Calculated properties

Q: What does hybrid DFT (HSE06) give for the Si–Mn complex (SiGa–MnGa) in wurtzite GaN (charge +1, spin 2, about Cs symmetry, nucleus: Mn with 4 N at 1.94 to 2.09 Å, part of the defect and with the most spin) (remark: transition-metal guests' couplings missed their lab check; the orbital term is left out, and may be large)?
A: The isotropic ⁵⁵Mn hyperfine coupling a is -92.7 MHz and the axial ⁵⁵Mn hyperfine coupling b (A∥ = a + 2b) is 21.0 MHz.

Task: estimate the r2SCAN-D4/SMD//B3LYP-D4 result for Si–Br bond cleavage by F⁻ in Si(SiH₃)₃–Br (a cluster model of halogen-etched silicon) in aqueous solution (2 further explicit waters, etchant at 1 mol/L, associative path) (remark: this method missed its lab check; rough, as its top isn't a saddle).
Answer: Gibbs energy barrier at 25 °C (largest rise from the reactants or any minimum reached first) 27.5 kJ/mol and log10 of the Eyring rate per bond in s⁻¹ (25 °C, 1 mol/L of etchant) 8.0

Task: estimate the HSE06 ΔSCF on r2SCAN+rVV10 geometries result for a Ga atom (in C2H5Ga; bonded to C, and to 3 O of the surface) of the adsorbed product of the step O-H* + O-GaEt2* → (O)2GaEt* + C2H6 (earlier: GaEt3 binds at O-H and loses Et as C2H6) on amorphous InGaZnO4 with 6.9 OH per nm² (coverage 0.86 per nm²) (remark: its lab check passed, but had no case like this; one small patch, and a learned potential made the glass; the surface is metastable, as it has a lower form; the product may have lower forms).
Answer: core-level Ga 2p3/2 binding-energy shift (relative to the substrate's own line) 0.35 eV

Q: What does ωB97M-V//ωB97X-D3(BJ) give for gaseous W(GeH3O)(OH)Cl2 (remark: strong spin-orbit coupling is left out)?
A: The energy of the singlet relative to the triplet is 19.6 kJ/mol.